DFT results

| crystal | symmetry | system | method | remark | result |
|---|---|---|---|---|---|
| Ti_Si defect 1.6 Å beneath the Ni/Si-terminated (010) surface of NiSi | - | shortest axis b, longest axis c | RPBE on rescaled rev-vdW-DF2 geometries | the same calculation in rev-vdW-DF2 missed its lab check on pure metals | substitution energy of Ti for Si relative to bulk Ti and bulk Si 0.33 eV; energy change on moving the impurity to this site from an equivalent site 5.0 Å below the surface -0.40 eV |
| YAgPb | #189 | r2SCAN-optimized geometry | r2SCAN + Boltzmann transport with a constant relaxation time | this method missed its lab check on Hall coefficients for a constant mean free path; so anisotropic that a polycrystal's value can lie far from the mean | initial slope dρ_H/dB of the ordinary Hall resistivity for B ∥ a at 295 K (negative if electron-like) -52.7 ×10⁻¹⁰ m³/C; ordinary part of the weak-field Hall coefficient at 295 K for H//c (RH < 0 if electron-like) 198 ×10⁻¹⁰ m³/C; direction-averaged initial slope dρ_H/dB of the ordinary Hall resistivity at 295 K (negative if electron-like) 30.8 ×10⁻¹⁰ m³/C |